Computed values

Cu2Al3 in P-3m1, C at a vacancy of Cu near Cu on Al's site, replacing one 2d Al atom | LAK + defect scattering theory (remark: not checked against measurements; may depend on the cell's size) | orientationally averaged specific residual resistivity (dilute limit) 38.8 μΩ cm per at.%
Al₃Hf in I4/mmm, one excess Cl atom, on the Al sublattice, displacing the host Al, D0_22 type | r2SCAN + defect scattering theory (remark: not checked against measurements; less reliable, as a host atom has left its site) | orientationally averaged specific residual resistivity (dilute limit) 30.7 μΩ cm per at.% | residual resistivity increase per at.% of defects along [100], dilute limit 25.2 μΩ cm per at.% | residual resistivity increase per at.% of defects along [001], dilute limit 41.7 μΩ cm per at.%